| Compound | Theory | Remark | Result |
|---|---|---|---|
| bulk diffusion of Pt in Rh | RPBE | the same calculation in r2SCAN missed its lab check | energy of substitutional Pt relative to the lowest-energy Pt configuration there 0.00 eV; energy of the Pt_Rh–V_Rh pair relative to the most stable Pt state there 1.59 eV |
| Pt diffusion along the (11-21)[1-100] symmetric tilt grain boundary in hcp Ru | RPBE | the same calculation in r2SCAN missed its lab check | energy of substitutional Pt relative to the lowest-energy Pt configuration there 0.00 eV; energy of the Pt_Ru–V_Ru pair relative to the most stable Pt state there 1.62 eV |